First-principles data

Ni$_4$Cu$_4$AlIn$_5$ [Amm2, #38] by DFT-PBEsol → electronic DOS in a window of about ±0.4 eV centered on the Fermi energy 0.396 states/eV per atom, mixing enthalpy with respect to I4mm Ni$_2$Cu$_2$Al$_3$ and I4mm Ni$_2$Cu$_2$In$_3$ 20.58 meV atom⁻¹
IrPdCuGa [F-43m, #216], point defect $\mathrm{Sn_{Ga}}$, site fraction 1/8 by DFT-r2SCAN → electronic DOS in a window of about ±0.4 eV centered on the Fermi energy 0.352 states/eV per atom
Zr$_2$MoFe$_3$ [R-3m, #166], point defect $\mathrm{Ti_{Zr}}$, site fraction 1/12 by DFT-r2SCAN → electronic DOS in a window of about ±0.4 eV centered on the Fermi energy 0.715 states/eV per atom, spin polarization near the Fermi level 0.11 %, total magnetic moment per cell 0.370 μB, largest local spin magnetic moment μ$_{spin}$ 2.517 μB
SrCaPtAl [R3m], Au substituting for Pt, 14.3% Au by DFT-PBEsol → electronic DOS in a window of about ±0.4 eV centered on the Fermi energy 0.779 states/eV per atom
Mn$_3$Fe$_3$Pt$_2$Ni$_4$ [P2/m, #10], point defect $\mathrm{Ni_{Mn}}^{0}$ (next to 4 Mn, 4 Ni and 4 Pt), simulation box of 36 atoms by r2SCAN-L → electronic DOS in a window of about ±0.4 eV centered on the Fermi energy 0.705 states/eV per atom, spin polarization near the Fermi level -27.19 %, total magnetic moment per cell 47.19 μB, largest local spin magnetic moment μ$_{spin}$ 3.500 μB
Zr$_2$ZnSi [C2, #5], point defect $\mathrm{Nb_{Zr}}$ (next to 3 Si and 4 Zn), site fraction 1/14 by r2SCAN+rVV10 → electronic DOS in a window of about ±0.4 eV centered on the Fermi energy 0.577 states/eV per atom
D024 TiPd$_3$, point defect $\mathrm{W_{Pd}}$ (site 2 of 2), site fraction 1/36 by SG4 (remark: doubtful: the average over energy may be far from the value at the Fermi level itself, and can even change the other way) → electronic DOS in a window of about ±0.4 eV centered on the Fermi energy 0.450 states/eV per atom
RhP3 [Im-3], neutral P-on-Rh antisite, 32-atom cell by DFT-r2SCAN → electronic DOS in a window of about ±0.4 eV centered on the Fermi energy 0.161 states/eV per atom
TaNbC$_2$ [R3m, #160], point defect $\mathrm{P_{C}}$ (site 3 of 8), 4.17% P substitution by DFT-r2SCAN → electronic DOS in a window of about ±0.4 eV centered on the Fermi energy 0.331 states/eV per atom
HfNi$_2$ZnAl$_4$ [I4/mmm, #139], point defect $\mathrm{Hf_{Zn}}^{0}$, simulation box of 32 atoms by r2SCAN+rVV10 → electronic DOS in a window of about ±0.4 eV centered on the Fermi energy 0.392 states/eV per atom
IrPtCo$_6$Ni$_2$ [Pm, #6] by GAM → electronic DOS in a window of about ±0.4 eV centered on the Fermi energy 1.216 states/eV per atom, spin polarization near the Fermi level -70.81 %, largest local spin magnetic moment μ$_{spin}$ 1.966 μB
A15 V$_3$Sn, point defect $\mathrm{Pd_{Sn}}$, site fraction 1/8 by WC → electronic DOS in a window of about ±0.4 eV centered on the Fermi energy 1.333 states/eV per atom
Sc2NiIn8 [P4/mmm], neutral Sc vacancy, 33-atom cell by DFT-HSE06 → electronic DOS in a window of about ±0.4 eV centered on the Fermi energy 0.336 states/eV per atom
Ti$_2$ZnN MAX phase, point defect $\mathrm{Pd_{Zn}}$, site fraction 1/8 by EV93 → electronic DOS in a window of about ±0.4 eV centered on the Fermi energy 0.572 states/eV per atom
Fe2Zn2OTe3 [P2221] by DFT-r2SCAN (remark: doubtful: it relaxed to a cell whose proportions differ from the given one's by over 8%) → electronic DOS in a window of about ±0.4 eV centered on the Fermi energy 0.259 states/eV per atom, largest local spin magnetic moment μ$_{spin}$ 3.248 μB
Be3Nb [R-3m], neutral Nb vacancy (16-fold site), 48-atom cell by DFT-PBEsol → electronic DOS in a window of about ±0.4 eV centered on the Fermi energy 0.364 states/eV per atom
MoP$_2$ [Cmc2$_1$, #36], point defect $\mathrm{In_{Mo}}$, 25% In substitution by DFT-PBEsol → electronic DOS in a window of about ±0.4 eV centered on the Fermi energy 0.287 states/eV per atom
Ru$_4$Co$_9$Cu [P3m1, #156], point defect $\mathrm{Au_{Ru}}$ (site 4 of 4), 25% Au substitution by DFT-r2SCAN → electronic DOS in a window of about ±0.4 eV centered on the Fermi energy 0.897 states/eV per atom, spin polarization near the Fermi level -32.43 %, total magnetic moment per cell 15.05 μB, largest local spin magnetic moment μ$_{spin}$ 1.958 μB
Ti$_4$RuNi$_3$Si$_4$ [Pm, #6], point defect $\mathrm{Sb_{Si}}$ (site 4 of 4), site fraction 1/8 by DFT-HSE06 → electronic DOS in a window of about ±0.4 eV centered on the Fermi energy 0.428 states/eV per atom
Y6PtIn2 [P-62m], neutral Pt interstitial, 27-atom cell by DFT-PBEsol → electronic DOS in a window of about ±0.4 eV centered on the Fermi energy 1.168 states/eV per atom
CaYSc$_2$Se$_4$ [P2/m, #10] by DFT-HSE06 → electronic DOS in a window of about ±0.4 eV centered on the Fermi energy 0.407 states/eV per atom
Ge4C [P-1], Bi substituting for Ge (site 1 of 4), 1 in 24 by DFT-r2SCAN → electronic DOS in a window of about ±0.4 eV centered on the Fermi energy 0.113 states/eV per atom
BaYB$_{12}$ [P4/mmm, #123], point defect $\mathrm{O_{B}}$ (site 1 of 3), site fraction 1/24 by HSE12s+SOC → electronic DOS in a window of about ±0.4 eV centered on the Fermi energy 0.060 states/eV per atom
Ca$_2$RhPt$_3$Sn$_4$ [P-4m2, #115], point defect $\mathrm{V_{Sn}}^{0}$ (site 1 of 3), simulation box of 30 atoms by DFT-r2SCAN → electronic DOS in a window of about ±0.4 eV centered on the Fermi energy 0.497 states/eV per atom
SnGe$_4$Si [Pm, #6], point defect $\mathrm{V_{Sn}}^{0}$ (next to 4 Ge), simulation box of 24 atoms by DFT (LDA) → electronic DOS in a window of about ±0.4 eV centered on the Fermi energy 0.183 states/eV per atom
AlB$_2$ [P6/mmm, #191], point defect $\mathrm{Hf_{Al}}$, site fraction 1/18 by r2SCAN+SOC → electronic DOS in a window of about ±0.4 eV centered on the Fermi energy 0.104 states/eV per atom
SnGe$_2$Si$_5$ [P3m1, #156], point defect $\mathrm{Ge_{i}}^{0}$, simulation box of 48 atoms by DFT-HSE06 → electronic DOS in a window of about ±0.4 eV centered on the Fermi energy 0.177 states/eV per atom
LaYPd6 [P4/mmm], Zr substituting for Y, 1 in 4 by SOGGA → electronic DOS in a window of about ±0.4 eV centered on the Fermi energy 0.400 states/eV per atom
rhombohedral BaBiO3 [R-3], Sr substituting for Ba, 1 in 6 by DFT-PBEsol (remark: doubtful: the average over energy may be far from the value at the Fermi level itself, and can even change the other way) → electronic DOS in a window of about ±0.4 eV centered on the Fermi energy 0.071 states/eV per atom
RhPd$_3$Ge$_4$ [Pm, #6], point defect $\mathrm{Pd_{i}}^{0}$, simulation box of 32 atoms by r2SCAN+SOC → electronic DOS in a window of about ±0.4 eV centered on the Fermi energy 0.261 states/eV per atom
NbW$_3$Mo$_8$ [Cmmm, #65] by DFT-HSE06 → electronic DOS in a window of about ±0.4 eV centered on the Fermi energy 0.418 states/eV per atom, Hill-averaged shear modulus G$_H$ 139.7 GPa, VRH Young's modulus 361.0 GPa, Poisson's ratio ν$_H$ in the Hill approximation 0.292
Sc$_5$Sn$_2$Sb [I4/mcm, #140] by BLYP (remark: doubtful: the average over energy may be far from the value at the Fermi level itself, and can even change the other way) → electronic DOS in a window of about ±0.4 eV centered on the Fermi energy 1.193 states/eV per atom